DFT results

CrMo3O12 (#6) was studied in r2SCAN+rVV10, where its computed band gap equals 1.41 eV.